Ga3AuPd2Mg3 [P-62m], neutral vacancy on the gallium sublattice, 27 atoms per supercell, pure elements as reference by r²SCAN (remark: doubtful) => defect formation energy 1.1 eV
Ti3C2O [C2/m] by r²SCAN => volume 10 Å³ per atom
NiPt4Ti5Ge5 [Cm], neutral oxygen interstitial, 45 atoms/cell by GGA-PBEsol => calculated maximum bandgap in the neighbourhood of the Fermi energy 0.614 eV, calculated energy gap between occupied and unoccupied states 0.614 eV
InB5N4As2 [Cm], neutral vacancy on the boron sublattice (site 1 of 5), 36 atoms per supercell, pure elements as reference by r²SCAN => defect formation energy 0.8 eV
Zn8RuMg3 [P3m1], tin substitutional on magnesium (next to 1 Mg, 3 Ru and 12 Zn), 1 of 9 replaced by r2SCAN+SOC => electronic DOS in a window of about ±0.4 eV centered on the Fermi energy 0.246 states/eV per atom
Hf4N5 [I4/m], neutral vacancy on the hafnium sublattice, N-rich environment, 36 atoms per supercell by GGA-PBEsol => defect formation energy 1.1 eV
AlCu5Ni6 [Immm], cadmium substitutional on copper (site 3 of 3), 1 of 15 replaced by GGA-PBEsol => electronic DOS in a window of about ±0.4 eV centered on the Fermi energy 1.047 states/eV per atom
Ca2AuO2Br [R-3m], (11-20) surface, 7.5 Å film by WC => calculated minimum direct band gap 2.667 eV
Ir2SrBa7S12 [R32] by r²SCAN => formation enthalpy -1.8 eV/atom
Ga4CoRu2Sc [R-3m], (11-20) face, 6.4 Å thick by GGA-PBEsol => electronic DOS in a window of about ±0.2 eV centered on the Fermi energy 0.774 states/eV per atom
BaSiGe [P2/c] by r²SCAN => calculated energy band gap 0.0 eV
CaMgLa4Se6 [P2/m] by PET-OMat-S (machine-learned potential) => bulk modulus K 57 GPa